Calculated properties

1. 4H-silicon carbide (P63mc), Cl_C center, 4H host, defect with net charge -1 on the hexagonal carbon lattice site: HSE (remark: from a small supercell, whose images affect the defect strongly) on-site force constant of Cl along the softest direction 7.2 eV/Å², intermediate principal value of the onsite force-constant tensor Φ_ii of the chlorine atom 12.3 eV/Å², on-site force constant of Cl along the stiffest direction 13.3 eV/Å²